Computed values

- CaBPO5 (space group P3221): LDA hole effective mass (harmonic mean over directions) 1.332 m_0
- YCuSe2 (space group C2/m): mTASK calculated band gap Eg 2.18 eV
- palladium niobium selenide (PdNb2Se6) (space group C2/m, no. 12), ε_biax = -0.5% in the (100) plane: r2SCAN+D3(BJ) volume per atom 21.9 Å^3/atom
- hafnium indium gallium nitride (Hf6InGaN) (space group P3m1, no. 156): r2SCAN+SOC (remark: doubtful: it includes the strain energy of another functional's geometry) formation energy -0.59 eV atom⁻¹
- MnP-type ZrTe (space group Pnma): MS-PBEl D(E) averaged from about 0.2 eV below to about 0.2 eV above EF 0.401 states/eV per atom
- calcium silver germanide (Ca2AgGe2) (space group C2/m, no. 12): PBEsol formation energy -0.59 eV atom⁻¹
- Ge3 Se4 (space group C2/m, no. 12), ε_biax = -0.8% in the (010) plane: MACE-MPA-0 (machine-learned potential) volume per atom 23.5 Å^3/atom
- barium gallium oxide (Ba3GaO) (space group Pm-3m, no. 221): WC Poisson's ratio νH in the Hill approximation 0.296, speed of sound (longitudinal, polycrystalline) 3.444 km s⁻¹, transverse elastic wave velocity in the polycrystal 1.853 km s⁻¹, Debye temperature derived from elastic moduli 196.5 K